Relaxed structures from a DFT study of the ligand transfer F* + HI → I* + HF, which hands I to a top Si atom (originally bonded to 3 O and 1 F) on amorphous SiO2 with 4.1 F per nm²

They can include metastable forms and reference structures, such as a clean host or a free molecule. Learned potentials proposed many of the starting structures, and made any amorphous part.

A slab (F6H7IO54Si29), relaxed in r2SCAN+rVV10 with the first 43 atoms held:
97
Lattice="12.0481 0 0 -0.1842 12.0409 0 0 0 27.5" pbc="T T F"
H 6.495 8.504 6
H 1.397 2.37 6.221
H 5.891 4.253 6.189
H 11.44 11.547 6.235
O 0.269 11.591 6.618
O 0.771 2.226 6.933
O 8.161 3.645 7.092
H 10.633 4.226 7.212
Si 6.606 3.958 7.436
Si 6.571 8.685 7.449
Si 0.771 0.764 7.654
O 7.192 10.182 7.743
H 2.94 4.14 7.884
Si 9.444 3.98 8.027
O 5.941 2.668 8.148
O 7.549 7.546 8.092
O 5.076 8.57 8.086
O 2.237 0.405 8.21
O 6.488 5.182 8.481
O 9.145 0.083 8.704
O 11.695 0.874 8.784
O 9.067 5.368 8.81
O 3.884 10.753 8.875
O 9.703 2.679 8.951
Si 7.654 6.183 8.968
Si 7.948 10.878 9
Si 3.326 0.06 9.347
Si 10.2 1.178 9.301
Si 2.994 4.342 9.335
Si 4.285 9.267 9.312
Si 5.335 2.545 9.649
O 8.806 9.659 9.647
O 4.435 1.199 9.654
O 2.707 5.875 9.705
O 2.968 8.441 9.835
O 4.384 3.811 9.963
O 1.833 3.47 10.075
O 6.863 11.426 10.101
O 7.36 6.45 10.524
O 5.329 9.28 10.562
Si 2.962 7.071 10.73
O 2.308 11.819 10.685
O 6.532 2.605 10.753
O 10.304 1.106 10.918
Si 9.242 9.623 11.223
O 11.581 3.351 11.376
O 4.44 6.921 11.378
Si 1.147 3.302 11.522
O 8.935 3.236 11.632
O 9.226 8.067 11.609
O 10.685 10.264 11.566
Si 7.019 11.507 11.71
Si 10.339 2.449 11.846
O 1.753 7.086 11.806
Si 7.99 7.059 11.886
Si 5.263 8.244 11.855
Si 7.55 2.476 11.97
O 7.841 0.888 12.118
O 1.617 1.889 12.133
O 8.096 10.372 12.108
Si 2.112 0.351 12.158
O 1.552 4.542 12.48
O 6.7 7.848 12.483
O 5.612 11.345 12.481
O 11.468 6.136 12.735
O 0.703 11.499 12.732
Si 1.043 6.041 12.83
O 8.708 5.995 12.87
O 4.344 8.855 13.027
Si 11.355 10.728 12.981
O 3.436 0.318 13.095
O 10.462 2.074 13.405
O 7.029 2.938 13.429
Si 10.13 6.09 13.661
Si 4.669 11.876 13.704
O 10.265 11.579 13.825
O 11.65 9.399 13.855
O 1.536 6.39 14.323
Si 9.974 0.944 14.452
O 5.681 0.973 14.49
F 10.202 4.778 14.527
O 10.136 7.373 14.639
Si 4.18 9.131 14.603
Si 7.002 1.881 14.671
O 8.387 1.035 14.773
O 4.361 10.717 14.788
O 2.749 8.624 15.118
Si 11.087 8.581 15.129
F 5.308 8.396 15.411
Si 1.741 7.436 15.53
F 10.734 1.176 15.803
F 6.842 2.683 16.007
O 0.312 8.044 15.959
F 10.233 9.508 16.059
F 2.336 6.671 16.759
I 5.835 5.379 17.105
H 5.252 6.795 17.615

A slab (F5H6IO54Si29), relaxed in r2SCAN+rVV10 with the first 43 atoms held:
95
Lattice="12.0481 0 0 -0.1842 12.0409 0 0 0 27.5" pbc="T T F"
H 6.495 8.504 6
H 1.397 2.37 6.221
H 5.891 4.253 6.189
H 11.44 11.547 6.235
O 0.269 11.591 6.618
O 0.771 2.226 6.933
O 8.161 3.645 7.092
H 10.633 4.226 7.212
Si 6.606 3.958 7.436
Si 6.571 8.685 7.449
Si 0.771 0.764 7.654
O 7.192 10.182 7.743
H 2.94 4.14 7.884
Si 9.444 3.98 8.027
O 5.941 2.668 8.148
O 7.549 7.546 8.092
O 5.076 8.57 8.086
O 2.237 0.405 8.21
O 6.488 5.182 8.481
O 9.145 0.083 8.704
O 11.695 0.874 8.784
O 9.067 5.368 8.81
O 3.884 10.753 8.875
O 9.703 2.679 8.951
Si 7.654 6.183 8.968
Si 7.948 10.878 9
Si 3.326 0.06 9.347
Si 10.2 1.178 9.301
Si 2.994 4.342 9.335
Si 4.285 9.267 9.312
Si 5.335 2.545 9.649
O 8.806 9.659 9.647
O 4.435 1.199 9.654
O 2.707 5.875 9.705
O 2.968 8.441 9.835
O 4.384 3.811 9.963
O 1.833 3.47 10.075
O 6.863 11.426 10.101
O 7.36 6.45 10.524
O 5.329 9.28 10.562
Si 2.962 7.071 10.73
O 2.308 11.819 10.685
O 6.532 2.605 10.753
O 10.302 1.105 10.918
Si 9.238 9.623 11.225
O 11.588 3.341 11.381
O 4.44 6.92 11.379
Si 1.154 3.3 11.525
O 8.936 3.235 11.632
O 9.224 8.066 11.609
O 10.679 10.265 11.573
Si 7.018 11.509 11.711
Si 10.34 2.446 11.848
O 1.748 7.089 11.799
Si 7.988 7.059 11.886
Si 5.261 8.245 11.854
Si 7.55 2.476 11.97
O 7.843 0.888 12.121
O 1.64 1.893 12.138
O 8.091 10.369 12.108
Si 2.113 0.346 12.161
O 1.553 4.545 12.48
O 6.698 7.846 12.484
O 5.611 11.348 12.48
O 11.463 6.133 12.724
O 0.688 11.514 12.73
Si 1.038 6.044 12.823
O 8.705 5.997 12.874
O 4.341 8.858 13.023
Si 11.344 10.738 12.987
O 3.428 0.285 13.11
O 10.457 2.076 13.409
O 7.018 2.943 13.422
Si 10.13 6.093 13.658
Si 4.674 11.865 13.712
O 10.247 11.585 13.83
O 11.647 9.413 13.866
O 1.524 6.405 14.316
O 5.674 0.977 14.49
Si 9.961 0.953 14.458
F 10.202 4.785 14.53
O 10.14 7.378 14.634
Si 4.173 9.119 14.602
Si 6.985 1.901 14.676
O 8.375 1.061 14.786
O 4.397 10.699 14.8
O 2.717 8.649 15.09
Si 11.092 8.583 15.133
F 5.266 8.327 15.405
Si 1.752 7.428 15.546
F 10.726 1.179 15.807
F 6.803 2.725 15.993
O 0.314 8.04 15.965
F 10.235 9.5 16.072
I 2.711 6.238 17.399
